First-principles data

Compound; Symmetry; System; Theory; Remark; Result
cesium silver copper bromide Cs2AgCuBr6; I4/mmm; (001) biaxial strain, ε = +2%; r²SCAN; -; "energy relative to the unstrained structure 3.355 meV/atom; mean in-plane stress (negative in compression) 0.830 GPa"
Li6Cu2In; Immm; -; BLYP; -; density of states within about 0.2 eV of the Fermi energy 0.359 states/eV per atom
Ga2Al4P3Sb3; P-4m2; -; PBEsol; -; calculated direct gap Eg,dir 0.399 eV
epsilon-TeI4; -; ε_[001] = +0.75%, uniaxial; r2SCAN+D3(BJ); -; mean transverse normal strain -0.200 %
A15-type V3Ge; -; uniaxially strained by +1.5% along [110], zero transverse strain; PET-OMAD-S (machine-learned potential); -; "energy relative to the unstrained structure 2.323 meV/atom; applied uniaxial stress (σ > 0 for tension) 3.780 GPa"
CaTaO2; C2/m; -; OFR2; -; "density of states within about 0.2 eV of the Fermi energy 0.244 states/eV per atom; mean carrier speed at the Fermi energy 6.565 10⁵ m/s"
MgMn4SeTe4; R3m; -; PET-OMat-S+D3(BJ) (machine-learned potential); -; lowest Γ-point phonon frequency excluding acoustic modes (imaginary reported as negative) 16.12 1/cm
SnPt2O6; C2/m; +3% shear strain between [001] and [010]; rev-vdW-DF2; doubtful; electron effective mass m* 1.18 m_e